Compound  Symmetry  System  Functional  Remark  Result  experiment
cubic TaMo3  Fm-3m  -  AM05  doubtful: it includes the strain energy of another functional's geometry  formation energy from the elements -0.11 eV atom⁻¹  -
orthorhombic Ta5V5Ru2  Pmma  2:2 superlattice  HSE06  -  density of states within about 0.4 eV of the Fermi energy 0.625 states/eV per atom  -
Fe4RbKSe4  P4/nmm  2 + 2 superlattice  HSE06  -  theoretical band-gap energy 0.00 eV  -
rhombohedral Cu2SiGeAs2Te2  R3m  2:2 superlattice  PBEsol  -  density of states within about 0.4 eV of the Fermi energy 0.294 states/eV per atom  -
tetragonal CaCdGa3  I-4m2  -  rev-vdW-DF2  -  density of states within about 0.4 eV of the Fermi energy 0.243 states/eV per atom  -
tetragonal SrCaPt4Sb4  P4/nmm  2:2 superlattice  PET-MAD-S 1.6 (machine-learned potential)  -  formation energy from the elements -0.81 eV atom⁻¹  -
cubic Sc2IrCo  Fm-3m  -  r2SCAN  -  density of states within about 0.4 eV of the Fermi energy 0.380 states/eV per atom; spin polarisation near the Fermi level -2.98 %; largest local spin magnetic moment μ_spin 1.283 μB  -
Au  Im-3m  -  rSCAN  -  density of states within about 0.4 eV of the Fermi energy 0.269 states/eV per atom  -
beta-cristobalite SiO2  I-42d  -  MS0  -  electron effective mass 0.56 m0  SiO2 (amorphous): electron mass 0.5 m_e (film, tunnelling effective mass, thermally grown thin oxide, Fowler-Nordheim tunnelling)
Au3InBiSb  Cmmm  1 + 1 superlattice  r2SCAN  -  formation energy from the elements -0.07 eV atom⁻¹  -
rhombohedral Cu3Ni3C2  R32  1:1 superlattice  PET-OMat-S (machine-learned potential)  -  bulk modulus 148 GPa  -
monoclinic Hf2CuPd  P21/m  2:2 superlattice  HSE06  -  theoretical band-gap energy 0.00 eV  -
Mo4AlRuN2  P-6m2  2 + 2 superlattice  AM05  doubtful: it includes the strain energy of another functional's geometry  formation energy from the elements -0.36 eV atom⁻¹  -
tetragonal MoCo2Al3  P4/mmm  -  r2SCAN  -  formation energy from the elements -0.40 eV atom⁻¹  -
monoclinic CoPdPt6Si2Ge2  Pm  1:1 superlattice  PET-OMat-S (machine-learned potential)  -  formation energy from the elements -0.46 eV atom⁻¹  -
HfFeIr2Co2AlGa  P-4m2  1 + 1 superlattice  r2SCAN  -  atomic volume 13.8 Å³/atom  -